First-principles data

Co4Al3Ge (Pmmm), (010) face, Co2Al2-terminated, with Co2AlGe beneath
functional: r2SCAN
E_vac − EF: 4.70 eV

Sc3ZnN (Pm-3m), (100) surface, ending in ScZn over Sc2N
functional: r2SCAN
E_vac − EF: 2.88 eV

ZrMnGe (Pnma), (001) surface, ending in half a plane of Mn over Mn
functional: r2SCAN
E_vac − EF: 4.03 eV

CaNi2Si2 (I4/mmm), (101) face, Ca-terminated, with Ni beneath
functional: r2SCAN
E_vac − EF: 2.21 eV

CrGa4 (Im-3m), (211) face, CrGa2-terminated, with 2 Ga beneath
functional: r2SCAN
E_vac − EF: 4.19 eV

La2Te5 (Cmcm), (010) face, terminated by 2 Te, with La beneath
functional: r2SCAN+rVV10
E_vac − EF: 5.24 eV

Ba5Al5Sn (P-6m2), (0001) surface, ending in half a plane of Ba over BaSn
functional: r2SCAN
E_vac − EF: 2.10 eV

ordered NiGe0.25Si0.75 (Pm), (10-1) face, terminated by half a layer of Si, with Ge beneath
functional: r2SCAN
E_vac − EF: 4.81 eV

post-perovskite CaRhO3, (100) face, CaRhO3-terminated, with CaRhO3 beneath
functional: r2SCAN
E_vac − EF: 4.20 eV

Ti3WIr2 (Cmmm), (130) face, WIr2-terminated, with 3 Ti beneath
functional: r2SCAN
E_vac − EF: 4.33 eV

Sr6Ga5N (R-3c), (10-11) face, terminated by Sr (out of Sr2Ga), with Sr and N beneath
functional: r2SCAN
E_vac − EF: 2.78 eV

Ta2GaC (R3m), (10-11) face, Ta-terminated, with Ga beneath
functional: r2SCAN
E_vac − EF: 3.99 eV

CuSi2P3 (Cc), (110) face, Cu-terminated, with P and Cu beneath
functional: r2SCAN
E_vac − EF: 4.78 eV

Ta2NiS5 (Cmcm), (041) face, terminated by S (out of 3 S), with S (out of TaS), half a layer of Ta, Ni, S, Ta (out of TaS), 3 S, 2 S (out of 3 S) and TaS beneath
functional: r2SCAN+rVV10
E_vac − EF: 5.50 eV

Ca2MnPt3 (R-3m), (01-12) surface, ending in MnPt over Ca
functional: r2SCAN
E_vac − EF: 3.83 eV

DyCrO4 zircon, (101) face, O-terminated, with CrO and O beneath
functional: r2SCAN
E_vac − EF: 5.55 eV

Mn2CoAl (F-43m), (100) surface, ending in MnCo over MnAl
functional: r2SCAN
E_vac − EF: 3.88 eV

LaAg2In (Fm-3m), (111) surface, ending in La over Ag
functional: r2SCAN
E_vac − EF: 2.19 eV

W2Rh3Zn (P4/mmm), (100) surface, ending in half a plane of Rh over W2Zn
functional: r2SCAN
E_vac − EF: 4.09 eV

m-TaS3, (100) face, S-terminated, with S, Ta, S, S, S, S and Ta beneath
functional: r2SCAN+rVV10
E_vac − EF: 4.46 eV

ordered Ta0.5Nb2.5Sb (P-4m2), (101) face, terminated by 2 Nb, with 2 Nb and TaNb beneath
functional: r2SCAN
E_vac − EF: 3.54 eV

LaMgSi2 (I41/amd), (001) surface, ending in Si over La
functional: r2SCAN
E_vac − EF: 4.54 eV

Mg2Ni3P (R-3m), (0001) face, P-terminated, with Mg beneath
functional: r2SCAN
E_vac − EF: 3.72 eV

Ti5Ga3 (P6_3/mcm), (10-11) face, Ti-terminated, with Ga beneath
functional: r2SCAN
E_vac − EF: 3.79 eV